Computed values

Formula; Case; Method; Remark; Result
CHCC adsorbed on Si-terminated ZrSi2(021) (axes c < a < b); -; rev-vdW-DF2; this method missed its lab check; formation energy referenced to gas-phase CH4 and H2 3.64 eV
an interstitial O2 molecule in amorphous In-Ga-Zn oxide (In:Ga:Zn = 1:1:2); at a site beside a void where it rests at charge 0 as a triplet O2 molecule, with O bonded to no metal, and O bonded to no metal, Fermi level at the conduction band minimum, against O2 gas; HSE; "a learned potential made the glass; not checked against measurements, and a related check on crystals missed; without dispersion; one site in one model; includes a lasting rearrangement of the glass"; "formation energy in charge state -1 -0.04 eV; formation energy in charge state -2 -1.13 eV"
CH3CNH_ads on rhodium (111); -; optB88-vdW//rev-vdW-DF2; the same calculation in rev-vdW-DF2 missed its lab check; E_f [CH4(g)/NH3(g)/H2(g) reference] 1.28 eV
PH2 adsorbed on Ni/Si-terminated NiSi(010) (axes b < a < c); -; optB88-vdW//rev-vdW-DF2; the same calculation in rev-vdW-DF2 missed its lab check; formation energy referenced to gas-phase PH3 and H2 -1.22 eV
Al(acac)(CH3) adsorbed on Ni(111); acac: acetylacetonate; RPBE//rev-vdW-DF2; the same calculation in rev-vdW-DF2 missed its lab check; ΔE_form (ref. Al(s), CH4(g), H2O(g), H2(g)) 5.55 eV
chlorine interstitial (Cl_i) in amorphous InGaZnO4; at a site where it rests at charge -1 as a chloride ion, with Cl bonded to Zn at 2.35 Å, Ga at 2.58 Å, In at 2.93 Å, In at 2.98 Å, Fermi level at the conduction band minimum, against ½Cl2; HSE06 (relaxed in HSE06); "a learned potential made the glass; not checked against measurements; one site in one model"; formation energy in charge state -1 -0.32 eV
CH3C(CH)NCCH2/CoSi2(111) (Si-terminated); -; RPBE//rev-vdW-DF2; the same calculation in rev-vdW-DF2 missed its lab check; E_f [CH4(g)/NH3(g)/H2(g) reference] 7.29 eV
Al(CH3CH(CH2)CH3)(CH3CH(CH3)O) adsorbed on Al-terminated Al3Ti(110); -; r²SCAN+rVV10//rev-vdW-DF2; the same calculation in rev-vdW-DF2 missed its lab check; ΔE_form (ref. Al(s), CH4(g), H2O(g), H2(g)) 2.43 eV
interstitial fluorine in amorphous indium gallium zinc oxide (In:Ga:Zn = 5:1:6); at a site where it rests at charge -1 as a fluoride ion, with F bonded to Ga at 1.89 Å, Zn at 2.04 Å, In at 2.51 Å, Fermi level at the conduction band minimum, against ½F2; HSE; "a learned potential made the glass; not checked against measurements; one site in one model"; formation energy in charge state -1 -2.20 eV
CCHCHCHCCHC_ads on ruthenium (10-11); -; optB88-vdW//rev-vdW-DF2; the same calculation in rev-vdW-DF2 missed its lab check; formation energy referenced to gas-phase CH4 and H2 5.62 eV
interstitial-type H defect near the boundary of non-crystalline HfO2 on non-crystalline Al2O3; 0.3 Å inside a-Al2O3 from interface 2, coordinated by 1 O (q = +1) or 2 Hf (q = -1), EF = EV of a-HfO2, H2 molecule reference; HSE; "one site in one model; not converged with the cell's size; not checked against measurements"; defect formation energy in charge state -1 3.77 eV
SiI3_ads on copper (111); -; RPBE//rev-vdW-DF2; "the same calculation in rev-vdW-DF2 missed its lab check; some starts fell apart, so it may be short-lived"; E_f [HI(g)/SiH4(g)/H2(g) reference] -2.04 eV
NH on the Si-terminated (111) surface of C54-phase TiSi2; -; r²SCAN+rVV10//rev-vdW-DF2; the same calculation in rev-vdW-DF2 missed its lab check; formation energy referenced to gas-phase NH3 and H2 -0.44 eV
F_i defect in amorphous Ga-Zn oxide, cation ratio Ga:Zn = 2:1; fluoride site at q = -1, F–Ga bond lengths 1.84 and 2.22 Å, Fermi level at the CBM, referenced to ½F2; HSE; "a learned potential made the glass; not checked against measurements; one site in one model"; formation energy in charge state -1 -3.37 eV
AlF2_ads on platinum (111); -; rev-vdW-DF2; this method missed its lab check; formation energy, ΔE_form, using solid Al, HF gas and H2 gas as references -4.33 eV
surface-bound CH2C(CH)N on (10-11)-oriented hexagonal MoSi2 with silicon termination; -; rev-vdW-DF2; this method missed its lab check; E_f [CH4(g)/NH3(g)/H2(g) reference] 2.82 eV
CH3CH2CH2* on Al/Ni-terminated NiAl(110); -; r²SCAN+rVV10//rev-vdW-DF2; the same calculation in rev-vdW-DF2 missed its lab check; formation energy referenced to gas-phase CH4 and H2 2.20 eV
CH3C(CH3)CH3 on CsCl-structured RuSi(110), mixed Ru/Si termination; -; r²SCAN+rVV10//rev-vdW-DF2; the same calculation in rev-vdW-DF2 missed its lab check; formation energy referenced to gas-phase CH4 and H2 2.59 eV
CH2CC adsorbed on (10-11)-oriented ε-TaN terminated by nitrogen atoms; -; rev-vdW-DF2; this method missed its lab check; formation energy referenced to gas-phase CH4 and H2 2.44 eV
Cl on O's site in amorphous In-Ga-Zn oxide (In:Ga:Zn = 1:3:2); at an O site originally bonded to Ga at 1.79 Å, Zn at 1.94 Å, Zn at 2.10 Å, In at 2.41 Å, Fermi level at the conduction band minimum, against ½Cl2 and ½O2; HISS; "a learned potential made the glass; not checked against measurements; one site in one model; the ion has left its site, so it's more like an interstitial near a neutral vacancy"; formation energy in charge state -1 1.85 eV
one N atom replacing one O atom in amorphous In-Ga-Zn oxide (In:Ga:Zn atomic ratio 1:4:1); on a threefold O site with Ga neighbors at 1.81, 1.93 and 1.94 Å in the pristine host, Fermi energy at the conduction band edge, with respect to ½N2 and ½O2; r²SCAN; "a learned potential made the glass; not checked against measurements, and a related check on crystals missed; one site in one model"; formation energy in charge state +1 5.61 eV
molecule of N2 occupying an interstice in an amorphous oxide of In and Zn in the atomic ratio 5:1; for EF at the CB minimum and a reservoir of N2 gas, at the edge of a void where it settles at charge 0 as undissociated N2, one N having zero metal coordination and its partner attached to In at 2.61 Å; DD-PBE0; "a learned potential made the glass; not checked against measurements; without dispersion; one site in one model"; formation energy in charge state 0 1.23 eV
MoO2(HCl)(NH2)Cl bound to the (001) face of β-Mo2N terminated by both molybdenum and nitrogen; -; optB88-vdW//rev-vdW-DF2; "the same calculation in rev-vdW-DF2 missed its lab check; some starts fell apart, so it may be short-lived"; formation energy E_f with respect to solid molybdenum and gaseous HCl, NH3, H2O and H2 -6.17 eV
CCHC(C)O_ads on molybdenum (321); -; r²SCAN+rVV10//rev-vdW-DF2; the same calculation in rev-vdW-DF2 missed its lab check; E_f [CH4(g)/H2O(g)/H2(g) reference] 3.29 eV
O interstitial defect near the interface between SiO2 and the underlying Si3N4; 3.2 Å into the amorphous Si3N4 from interface 1, bonded to 2 Si at charge 0, bonded to 2 Si at charge -2, Fermi level at the VBM of amorphous Si3N4, against O2 molecules; HSE; "one site in one model; probably a metastable form; not checked against measurements"; defect formation energy in charge state -1 0.97 eV
one N atom replacing one O atom in amorphous In-Ga-Zn oxide (In:Ga:Zn atomic ratio 3:1:1); n-type limit (EF at the CBM), chemical potentials set by ½N2 and ½O2, original first shell of the O site: Zn at 2.07 Å, In at 2.12, 2.16 and 2.22 Å; HSE; "a learned potential made the glass; not checked against measurements, and a related check on crystals missed; a single hole may be bound too weakly; one site in one model"; formation energy in charge state 0 5.13 eV
CNH adsorbed on Si-terminated NiSi2(111); -; optB88-vdW//rev-vdW-DF2; the same calculation in rev-vdW-DF2 missed its lab check; E_f [CH4(g)/NH3(g)/H2(g) reference] 2.53 eV
interstitial-type O defect near the boundary of non-crystalline Al2O3 on non-crystalline InGaZnO4; 0.5 Å from interface 1 in a-InGaZnO4, bonded to 1 O for q = +2 and to 2 Ga + 1 Zn for q = -2, EF at the VBM of a-InGaZnO4, relative to O2 molecules; HISS; "one site in one model; not checked against measurements"; "defect formation energy in charge state +2 -2.00 eV; defect formation energy in charge state +1 -0.50 eV; defect formation energy in charge state 0 1.18 eV"
interstitial-type H defect near the boundary of non-crystalline HfO2 on non-crystalline InGaZnO4; 1.0 Å from interface 2 in a-InGaZnO4, bonded to 1 O for q = +1 and to 1 Hf + 2 Zn for q = -1, EF at the VBM of a-InGaZnO4, relative to H2 molecules; HSE; "one site in one model; not checked against measurements"; "defect formation energy in charge state +1 -3.69 eV; defect formation energy in charge state -1 4.47 eV"
interstitial fluorine in amorphous indium gallium zinc oxide (In:Ga:Zn = 3:2:1); mean over sites, EF = E_CBM, vs. ½F2; DD-PBE0; "a learned potential made the glass; not checked against measurements"; formation energy in charge state -1 -3.36 eV
Si2/NbSi2(10-12) (Si-terminated); -; rev-vdW-DF2; this method missed its lab check; formation energy referenced to gas-phase SiH4 and H2 -1.07 eV
CH2C_ads on iridium (111); -; optB88-vdW//rev-vdW-DF2; the same calculation in rev-vdW-DF2 missed its lab check; formation energy referenced to gas-phase CH4 and H2 1.43 eV